crystal; space group; case; method; remark; result
VZrHfS6; R3, No. 146; -; SCAN+rVV10; doubtful: it includes the strain energy of another functional's geometry; ΔHf -1.51 eV atom⁻¹
Sc3GeN; Pm-3m; -; PET-OMat-S (machine-learned potential); without LO-TO splitting; maximum zone-center phonon frequency (no LO-TO splitting) 524 cm⁻¹
Y3GaAl3P7; R3m; -; PBEsol; -; calculated lowest direct bandgap 1.298 eV
Cr2NaK3F12; P-4m2, No. 115; -; PBE+U; -; volume per atom 15.8 Å3/atom
HfGeO4; Cmmm; -2.4% biaxial strain in the (100) plane; HSE06; -; calculated VBM–CBM gap 3.52 eV
PuCo2Si2; Fmmm; -; HSE06; -; "density of electronic states g(E) within roughly 0.4 eV on either side of the Fermi level 0.277 states/eV per atom; maximum site-projected spin moment 4.706 μ_B"
YInSe2; C2/c, No. 15; -; PBEsol; doubtful: it relaxed to a cell whose proportions differ from the given one's by over 8%; ΔHf -1.09 eV atom⁻¹
SnZn2Cu4GeSe8; C2, No. 5; at p = 1.5 GPa; PBEsol; -; volume per atom 21.6 Å3/atom
MoPbF6; P312, No. 149; uniaxial strain ∥ [0001]: +3%, transverse dimensions constant; HSE06; -; "average distance from each atom to its closest neighbor 2.031 angstrom; distance from fluorine to the closest atom in its first coordination shell 1.963 angstrom; d_max from F to its first coordination shell 1.963 angstrom"
RuTi3; Fm-3m, No. 225; at p = 10 GPa; HSE06; -; calculated VBM–CBM gap 0.00 eV
PtTa; Pm-3m, No. 221; -; WC; -; "density of electronic states g(E) within roughly 0.2 eV on either side of the Fermi level 1.369 states/eV per atom; average Fermi velocity 4.476 10⁵ m/s"
Cu4CoTa; F-43m, No. 216; -; optB86b-vdW; -; density of electronic states g(E) within roughly 0.2 eV on either side of the Fermi level 0.401 states/eV per atom
Ni2CoMoSi5; Imm2, No. 44; -; PBEsol; -; volume per atom 13.3 Å3/atom
Al3GaRh4La2; P-4m2, No. 115; -; HSE06; -; bulk modulus 122 GPa
NiCo3Ta2Si6; R3m, No. 160; -; MACE-MPA-0 (machine-learned potential); without LO-TO splitting; maximum zone-center phonon frequency (no LO-TO splitting) 362 cm⁻¹
TaZr5Si4; P4/m, No. 83; -; r2SCAN; -; "cell length a 6.976 angstrom; unit-cell edge length c 3.735 angstrom; density ρ 6.848 g/cm^3; average distance from each atom to its closest neighbor 2.619 angstrom"